crystal	system	method	remark	result
bare amorphous InGaZnO4	N atom (bonded to 2 C and Hf, and to Zn of the surface) of intact adsorbed HfCp(NMe2)3, coverage 0.86 per nm²	r²SCAN ΔSCF on r²SCAN+rVV10 geometries	not checked against measurements; one small patch, and a learned potential made the glass	core-level shift of N 1s, referenced to N bonded to 2 C and Hf in isolated HfCp(NMe2)3, mean of 3 such atoms 1.41 eV; initial-state part of the N 1s shift relative to N bonded to 2 C and Hf in gaseous HfCp(NMe2)3, a mean over 3 such atoms 2.52 eV; screening contribution to the N 1s binding-energy shift relative to N bonded to 2 C and Hf in cyclopentadienyltris(dimethylamido)hafnium vapour, averaged over 3 such atoms -1.11 eV
bare Mo(110)	N atom (bonded to 2 C and Al, and to Mo of the surface; one of 3 alike) of intact adsorbed Al(NMe2)3, coverage 0.89 per nm²	r²SCAN ΔSCF on r²SCAN+rVV10 geometries	not checked against measurements	core-level N 1s binding-energy shift (relative to N bonded to 2 C and Al in gaseous Al(NMe2)3, after adding the adsorbate-free surface's work function) 0.03 eV; initial-state part of the N 1s shift (relative to N bonded to 2 C and Al in gaseous Al(NMe2)3, after adding the adsorbate-free surface's work function) 2.47 eV; final-state (screening) part of the N 1s shift (relative to N bonded to 2 C and Al in gaseous Al(NMe2)3, after adding the adsorbate-free surface's work function) -2.44 eV
Si<sub>3</sub>N<sub>4</sub> on the polar planes of GaN	N atom (bonded to 3 Si at 1.68 to 1.81 Å; 2.8 Å from the defect's centre; 5.1 Å into the amorphous Si3N4 from the interface at the Ga face (0001) of GaN) at an N dangling bond (backed by two Si) (charge -1; 3.2 Å into the amorphous Si3N4 from the interface at the Ga face (0001) of GaN) in a stack	HSE06 ΔSCF	atoms' shifts narrowly missed their lab check; one small model of the interface; the defect has rebonded away from its first site	XPS binding-energy shift of N 1s from the same atom's defect-free value -0.30 eV
hydroxylated β-Ga<sub>2</sub>O<sub>3</sub>(010) (5.8 terminal OH/nm², 5.8 bridging OH/nm²)	N atom (in C11H25HfN3; bonded to H, 2 C and Hf; donating an H bond to O) of reacted HfCp(NMe2)3 (turned into C11H25HfN3 (with H2 from the slab, on O)), coverage 0.73 per nm²	PBEsol ΔSCF on r²SCAN+rVV10 geometries	not checked against measurements; other products may be lower	core-level shift of N 1s, referenced to N bonded to 2 C and Hf in isolated HfCp(NMe2)3, mean of 3 such atoms 1.85 eV
zinc-blende boron nitride	O dopant on a N site next to a Mg dopant on a B site, charge 0, atom: N with 3 B at 1.50 to 1.51 Å and 1 Mg at 1.82 Å, 1.8 Å from the defect	HSE06 ΔSCF on r²SCAN geometries	such values missed their lab check	N 1s core-level shift relative to the perfect crystal -1.45 eV
dehydrated a-SiO<sub>2</sub> (strained, exposed Si sites, 1.4 free OH nm⁻²)	N atom (bonded to 2 C and Si, and to Si of the surface) of intact adsorbed SiH2(NEt2)2, coverage 0.69 per nm²	r²SCAN ΔSCF on r²SCAN+rVV10 geometries	not checked against measurements; one small patch, and a learned potential made the glass; the surface is metastable, as it has a lower form; at best metastable, as a reacted form is lower	core-level N 1s binding-energy shift relative to N bonded to 2 C and Si in gaseous SiH2(NEt2)2 2.31 eV; initial-state part of the N 1s shift (relative to N bonded to 2 C and Si in gaseous SiH2(NEt2)2) 3.32 eV; final-state (screening) part of the N 1s shift (relative to N bonded to 2 C and Si in gaseous SiH2(NEt2)2) -1.01 eV
a-HfO<sub>2</sub>/a-SiO<sub>2</sub> between TiN(001) electrodes with 1.7 extra O atoms per nm²	N atom (bonded to 6 Ti at 2.09 to 2.13 Å; 3.5 Å from the defect's centre; 2.1 Å into the electrode from the electrode's outer plane against the amorphous HfO2) at interstitial H (3.2 Å into the electrode from the electrode's outer plane against the amorphous HfO2) in a stack	PBEsol ΔSCF on r²SCAN geometries	atoms' shifts narrowly missed their lab check; one small model of the interface; the stack has a lower, rebuilt form	XPS binding-energy shift of N 1s from the same atom's defect-free value -0.06 eV; initial-state N 1s binding energy shift relative to the same atom in the defect-free structure -0.05 eV; N 1s ΔBE, final-state part (with defect minus without, same atom) -0.01 eV
amorphous HfO2 with 6.7 OH per nm²	N atom (bonded to 2 C and Si, and to Hf of the surface) of intact adsorbed SiH3(NMe2), coverage 0.84 per nm²	r²SCAN ΔSCF on r²SCAN+rVV10 geometries	not checked against measurements; one small patch, and a learned potential made the glass	core-level N 1s binding-energy shift (relative to N bonded to 2 C and Si in gaseous SiH3(NMe2)) -0.46 eV; initial-state part of the N 1s shift (relative to N bonded to 2 C and Si in gaseous SiH3(NMe2)) 1.01 eV; final-state (screening) part of the N 1s shift (relative to N bonded to 2 C and Si in gaseous SiH3(NMe2)) -1.47 eV
clean (10-10) surface of AlN	N atom (bonded to 2 H and N, and to Al of the surface; donating an H bond to N; one of 2 alike) of intact adsorbed N2H4, coverage 1.08 per nm²	HSE06 ΔSCF on r²SCAN+rVV10 geometries	not checked against measurements	N 1s core-level shift (CLS) from the line of N with bonds to 2 H and to N in gas-phase N<sub>2</sub>H<sub>4</sub> 0.64 eV
β-Si<sub>3</sub>N<sub>4</sub>(0001) (6.0 OH/nm², 6.0 NH/nm²)	N atom (in C16H40N4Ta, which has no bond to the surface; bonded to H, 2 C and Ta; donating an H bond to O) of reacted Ta(NtBu)(NEt2)3 (turned into C16H40N4Ta (with H from the slab, with no bond to the surface)), coverage 0.67 per nm²	PBEsol ΔSCF on r²SCAN+rVV10 geometries	not checked against measurements; the surface is metastable, as it has a lower form; other products may be lower	shift in N 1s binding energy relative to N bonded to 2 C and Ta in gaseous TBTDET 2.32 eV
hydroxylated m-ZrO<sub>2</sub>(-111) at a bridging OH coverage of 4.5 nm⁻²	N atom (bonded to 2 C, and to Zr of the surface) of intact adsorbed imidazole, coverage 0.75 per nm²	r²SCAN ΔSCF on r²SCAN+rVV10 geometries	not checked against measurements	core-level N 1s binding-energy shift (relative to N bonded to 2 C in gaseous imidazole) 0.02 eV; initial-state part of the N 1s shift (relative to N bonded to 2 C in gaseous imidazole) 1.45 eV; final-state (screening) part of the N 1s shift (relative to N bonded to 2 C in gaseous imidazole) -1.43 eV
Si(100)-(2×1) with every dimer capped by one OH and one H, the OH groups aligned on one side of the row	N atom (in a molecule with no bond to the surface; bonded to H, N and C) of intact adsorbed benzotriazole, coverage 0.85 per nm²	r²SCAN ΔSCF on r²SCAN+rVV10 geometries	not checked against measurements; the surface is metastable, as it has a lower form; less sure, as electrons probably drifted into a level that the hole pulls down	core-level N 1s binding-energy shift (relative to N bonded to H, C and N in gaseous benzotriazole) -0.51 eV; final-state (screening) part of the N 1s shift (relative to N bonded to H, C and N in gaseous benzotriazole) -1.34 eV
SiO2 on Si3N4	N atom (bonded to 2 Si at 1.68 to 1.72 Å and 1 Al at 1.86 Å; bonded to the added Al; 2.9 Å into the amorphous Si3N4 from the interface) at a Si dangling bond (backed by three N) with Al in place of the Si (charge -1; spin moment 1 μB; 2.1 Å into the amorphous Si3N4 from the interface) in a stack	HSE06 ΔSCF	atoms' shifts narrowly missed their lab check; one small model of the interface; the mean of any spin-split line	N 1s binding energy shift relative to the average inside the defect-free amorphous Si<sub>3</sub>N<sub>4</sub> -1.74 eV
pseudomorphic Al<sub>0.25</sub>Ga<sub>0.75</sub>N/GaN(0001)	N atom (bonded to 4 Ga at 1.89 to 1.99 Å; 3.2 Å from the defect's centre; 1.6 Å into the GaN from the interface at the Ga face (0001) of GaN) at an N vacancy with added H (charge +2; 1.4 Å into the GaN from the interface at the Ga face (0001) of GaN) in a stack	HSE06 ΔSCF	atoms' shifts narrowly missed their lab check; one small model of the interface; the alloy is an ordered stand-in; the passivant doesn't stay bonded at the defect	N 1s core-level shift (CLS) from the mean binding energy inside the GaN in the absence of the defect 0.95 eV
Al<sub>2</sub>O<sub>3</sub> (amorphous, 7.2 surface OH per nm²)	N atom (bonded to 2 H and C, and to Al of the surface) of intact adsorbed EtNH2, coverage 0.90 per nm²	PBEsol ΔSCF on r²SCAN+rVV10 geometries	not checked against measurements; one small patch, and a learned potential made the glass; the surface is metastable, as it has a lower form	core-level N 1s binding-energy shift (relative to N bonded to 2 H and C in gaseous EtNH2) 1.04 eV
hydroxylated wurtzite ZnO(10-10), with 3.0 terminal OH, 3.0 bridging OH and 3.0 H2O per nm²	N atom (in C9H24HfN3; bonded to 2 C and Hf; one of 3 alike) of the adsorbed product of the step O-H* + Hf(NEtMe)4 → O-Hf(NEtMe)3* + HNEtMe, coverage 0.75 per nm²	HSE06 ΔSCF on r²SCAN+rVV10 geometries	not checked against measurements; the product may have lower forms	N 1s core-level shift relative to N bonded to 2 C and one Hf in gas-phase Hf(NEtMe)4 -0.96 eV
clean Cu(110) surface	N atom (in NH2; bonded to 2 H, and to 2 Cu of the surface; one of 2 alike) of the adsorbed product of the step N2H4 → NH2* + NH2* (N2H4 dissociates at its N-N bond), coverage 0.93 per nm²	r²SCAN ΔSCF on r²SCAN+rVV10 geometries	not checked against measurements; the product may have lower forms	work-function-corrected N 1s BE shift (adsorbate-free surface Φ added) relative to N bonded to 2 H and N in gas-phase N<sub>2</sub>H<sub>4</sub> -3.81 eV; initial-state contribution to the N 1s core-level shift relative to N bonded to 2 H and N in gas-phase N<sub>2</sub>H<sub>4</sub> (work function of the adsorbate-free surface added) 0.04 eV; final-state contribution ΔE<sub>final</sub> to the N 1s BE shift from N bonded to 2 H and N in gaseous N<sub>2</sub>H<sub>4</sub> (vacuum-referenced by adding the adsorbate-free surface's work function) -3.85 eV
clean Ta(110) surface	N atom (bonded to 5 Ta of the surface) of adsorbed atomic N, coverage 0.81 per nm²	PBEsol ΔSCF on r²SCAN+rVV10 geometries	not checked against measurements	work-function-corrected N 1s binding energy shift vs. N with 3 bonded H neighbours in NH<sub>3</sub> vapour (Φ of the adsorbate-free surface added) -3.23 eV
Si3N4 on the polar faces of Al0.25Ga0.75N	N atom (bonded to 2 Al at 1.84 to 1.96 Å and 2 Ga at 1.90 to 1.91 Å; 4.6 Å from the defect's centre; 1.3 Å into the Al0.25Ga0.75N from the interface at the N face (000-1) of Al0.25Ga0.75N) at an N vacancy (charge +2; spin moment 1 μB; 5.8 Å into the Al0.25Ga0.75N from the interface at the N face (000-1) of Al0.25Ga0.75N) in a stack	r²SCAN ΔSCF on HSE06 geometries	atoms' shifts narrowly missed their lab check; one small model of the interface; the mean of any spin-split line	XPS binding-energy shift of N 1s from the same atom's defect-free value 1.52 eV
gaseous N-methylmethanimine (MeNCH2)	N atom (bonded to 2 C), isolated molecule	all-electron r²SCAN ΔSCF on r²SCAN+rVV10 geometries	-	ΔE<sub>B</sub>(N 1s) relative to N bound to 3 H in NH<sub>3</sub>(g) -0.34 eV
GaN (gallium nitride)	Sc dopant on a Ga site next to a F dopant on a N site, charge +2, atom: N with 3 Ga at 1.94 to 1.96 Å and 1 Sc at 2.05 Å, 2.0 Å from the defect	PBEsol ΔSCF on r²SCAN geometries	such values missed their lab check	N 1s core-level shift relative to the perfect crystal 0.42 eV
clean W(110) surface	N atom (in C8H24N4Ta; bonded to 2 C and Ta) of the adsorbed product of the step Ta(NMe2)5 → Ta(NMe2)4* + NMe2*, coverage 0.88 per nm²	PBEsol ΔSCF on r²SCAN+rVV10 geometries	not checked against measurements; the product may have lower forms; the hole is probably overscreened in this small cell; a charge-transfer final state, so the main line may lie higher	core-level N 1s binding-energy shift (relative to N bonded to 2 C and Ta in gaseous Ta(NMe2)5, a mean over 5 such atoms, after adding the adsorbate-free surface's work function) 0.60 eV
Al<sub>2</sub>O<sub>3</sub>-covered GaN(0001)	N atom (bonded to 4 Ga at 1.87 to 1.97 Å; 3.1 Å from the defect's centre; 1.7 Å into the GaN from the interface at the Ga face (0001) of GaN) at an N vacancy with added F (charge +2; 1.3 Å into the GaN from the interface at the Ga face (0001) of GaN) in a stack	HSE06 ΔSCF	atoms' shifts narrowly missed their lab check; one small model of the interface; the glass has partly ordered	N 1s core-level shift (CLS) from the mean binding energy inside the GaN in the absence of the defect 0.92 eV
monoclinic ZrO2(010) between TiN(001) electrodes with 5.5 more O per nm²	N atom (bonded to 5 Ti at 2.00 to 2.33 Å; 2.9 Å from the defect's centre; in the electrode's outer plane) at interstitial Cl (2.3 Å into the monoclinic ZrO2(010) from the electrode's outer plane) in a stack	LAK ΔSCF on r²SCAN geometries	atoms' shifts narrowly missed their lab check; one small model of the interface	XPS binding-energy shift of N 1s from the same atom's defect-free value -0.25 eV